According to DFT-HSE06, the (11-20) face of La6RhCo2 (space group P-31m) (10.4 Å slab) (remark: doubtful: it includes the strain energy of another functional's geometry) has a γ_surf of 0.85 J/m2.
According to DFT-PBEsol, the (001) face of ZnVO3 (space group Pnma) (10.1 Å slab) has a γ_surf of 1.05 J/m2.
According to DFT-r2SCAN, the (11-20) face of VCo2Si3 (space group R3m) (3.7 Å slab) has a γ_surf of 2.23 J/m2.
According to BEEF-vdW, the (11-20) face of CaNbO3 (space group R3c) (11.1 Å slab) (remark: doubtful: it includes the strain energy of another functional's geometry) has a γ_surf of 1.14 J/m2.
At the DFT-r2SCAN level, the (001) surface of Ti5Ru6Sb (space group Immm) (6.5 Å film) shows a γ_surf of 2.94 J/m2.
At the DFT-PBEsol level, the (110) surface of Ti2CrIr (space group Fm-3m) (6.4 Å film) shows a γ_surf of 2.72 J/m2.
According to DFT-HSE06, the (010) face of ordered Hg0.2Zn0.8S0.6Se0.4 (space group Imm2) (7.9 Å slab) has a γ_surf of 0.35 J/m2.
According to HSEsol, the (001) face of La2Pd2Au3 (space group C2/m) (13.4 Å slab) (remark: doubtful: it includes the strain energy of another functional's geometry) has a γ_surf of 1.30 J/m2.
According to MS2, the (001) face of Na3NbSe4 (space group I-43m) (18.4 Å slab) (remark: doubtful: it includes the strain energy of another functional's geometry) has a γ_surf of 0.22 J/m2.
According to SevenNet-l3i5 (machine-learned potential), the (11-20) surface of ScTe (space group P63/mmc) (4.1 Å film) has a γ_surf of 0.47 J/m2.
At the DFT-r2SCAN level, the (001) surface of VPd2NiGe2 (space group P21/m) (14.4 Å film) shows a γ_surf of 1.51 J/m2.
At the DFT-HSE06 level, the (001) face of SrTiF6 (space group Fm-3m) (12.8 Å slab) shows a γ_surf of 0.27 J/m2.
According to PET-OMat-S (machine-learned potential), the (001) face of NbPtGe (space group Pnma) (3.7 Å slab) has a γ_surf of 1.51 J/m2.
According to r2SCAN+rVV10, the (110) face of MgTi2Mo (space group P4/mmm) (9.1 Å slab) (remark: doubtful: it includes the strain energy of another functional's geometry) has a γ_surf of 2.08 J/m2.
At the MACE-MPA-0 (machine-learned potential) level, the (110) face of Cs2KRhCl6 (space group Fm-3m) (14.9 Å slab) shows a γ_surf of 0.22 J/m2.
At the PBEsol+U level, the (11-20) face of Ti6NO2 (space group P-31m) (10.2 Å slab) (remark: doubtful: it includes the strain energy of another functional's geometry) shows a γ_surf of 2.75 J/m2.